DFT results

SnTi (P6/mmm)
functional: DFT (PBEsol)
product of resistivity and electron mean free path, averaged over directions: 14.25 10⁻¹⁶ Ω m²
ab-plane ρ × λ: 11.99 10⁻¹⁶ Ω m²
ρλ along the c-axis: 22.87 10⁻¹⁶ Ω m²

MoNi (P4/mmm)
functional: DFT (PBEsol)
product of resistivity and electron mean free path, averaged over directions: 5.369 10⁻¹⁶ Ω m²
ab-plane ρ × λ: 4.715 10⁻¹⁶ Ω m²
ρλ along the c-axis: 7.425 10⁻¹⁶ Ω m²
ν (Hill average): 0.337
isotropic aggregate VP: 6.209 km s⁻¹
polycrystalline shear wave velocity: 3.082 km s⁻¹

PtPdCuSn (I-4m2)
functional: DFT (PBEsol)
product of resistivity and electron mean free path, averaged over directions: 10.79 10⁻¹⁶ Ω m²
ab-plane ρ × λ: 14.80 10⁻¹⁶ Ω m²
ρλ along the c-axis: 6.997 10⁻¹⁶ Ω m²
ν (Hill average): 0.376
isotropic aggregate VP: 4.353 km s⁻¹
polycrystalline shear wave velocity: 1.939 km s⁻¹

AuCu2Li (P4/mmm)
functional: DFT (PBEsol)
product of resistivity and electron mean free path, averaged over directions: 9.749 10⁻¹⁶ Ω m²
ab-plane ρ × λ: 9.967 10⁻¹⁶ Ω m²
ρλ along the c-axis: 9.339 10⁻¹⁶ Ω m²
ν (Hill average): 0.329
isotropic aggregate VP: 4.096 km s⁻¹
polycrystalline shear wave velocity: 2.068 km s⁻¹

Hf2NPd (R-3m)
functional: DFT (PBEsol)
product of resistivity and electron mean free path, averaged over directions: 12.24 10⁻¹⁶ Ω m²
ab-plane ρ × λ: 9.642 10⁻¹⁶ Ω m²
ν (Hill average): 0.329
isotropic aggregate VP: 4.665 km s⁻¹
polycrystalline shear wave velocity: 2.355 km s⁻¹
elastic Debye temperature θD: 319.5 K

LaYSeS (R3m)
functional: DFT (PBEsol)
product of resistivity and electron mean free path, averaged over directions: 20.16 10⁻¹⁶ Ω m²
ab-plane ρ × λ: 16.70 10⁻¹⁶ Ω m²
ρλ along the c-axis: 34.48 10⁻¹⁶ Ω m²
ν (Hill average): 0.297
isotropic aggregate VP: 4.871 km s⁻¹
polycrystalline shear wave velocity: 2.619 km s⁻¹

CuNiPtW (I-4m2)
functional: DFT (PBEsol)
product of resistivity and electron mean free path, averaged over directions: 11.65 10⁻¹⁶ Ω m²
ab-plane ρ × λ: 9.057 10⁻¹⁶ Ω m²
ρλ along the c-axis: 27.26 10⁻¹⁶ Ω m²
ν (Hill average): 0.373
isotropic aggregate VP: 4.811 km s⁻¹
polycrystalline shear wave velocity: 2.166 km s⁻¹

CGaV2 (R-3m)
functional: DFT (PBEsol)
product of resistivity and electron mean free path, averaged over directions: 11.76 10⁻¹⁶ Ω m²
ab-plane ρ × λ: 11.86 10⁻¹⁶ Ω m²
ρλ along the c-axis: 11.55 10⁻¹⁶ Ω m²
ν (Hill average): 0.273
isotropic aggregate VP: 6.928 km s⁻¹
polycrystalline shear wave velocity: 3.871 km s⁻¹

GeIr (R-3m)
functional: DFT (PBEsol)
product of resistivity and electron mean free path, averaged over directions: 9.830 10⁻¹⁶ Ω m²
ab-plane ρ × λ: 7.794 10⁻¹⁶ Ω m²
ρλ along the c-axis: 20.58 10⁻¹⁶ Ω m²
ν (Hill average): 0.430
isotropic aggregate VP: 4.124 km s⁻¹
polycrystalline shear wave velocity: 1.443 km s⁻¹

Ag2InZr (P4mm)
functional: DFT (PBEsol)
product of resistivity and electron mean free path, averaged over directions: 11.98 10⁻¹⁶ Ω m²
ab-plane ρ × λ: 12.15 10⁻¹⁶ Ω m²
ρλ along the c-axis: 11.65 10⁻¹⁶ Ω m²
ν (Hill average): 0.379
isotropic aggregate VP: 4.004 km s⁻¹
polycrystalline shear wave velocity: 1.769 km s⁻¹

MgNiPtZn (I-4m2)
functional: DFT (PBEsol)
product of resistivity and electron mean free path, averaged over directions: 10.39 10⁻¹⁶ Ω m²
ab-plane ρ × λ: 12.85 10⁻¹⁶ Ω m²
ρλ along the c-axis: 7.510 10⁻¹⁶ Ω m²
ν (Hill average): 0.324
isotropic aggregate VP: 4.661 km s⁻¹
polycrystalline shear wave velocity: 2.379 km s⁻¹

Zr2MoRh (P4/mmm)
functional: DFT (PBEsol)
product of resistivity and electron mean free path, averaged over directions: 10.06 10⁻¹⁶ Ω m²
ab-plane ρ × λ: 9.433 10⁻¹⁶ Ω m²
ρλ along the c-axis: 11.58 10⁻¹⁶ Ω m²
ν (Hill average): 0.368
isotropic aggregate VP: 5.156 km s⁻¹
polycrystalline shear wave velocity: 2.357 km s⁻¹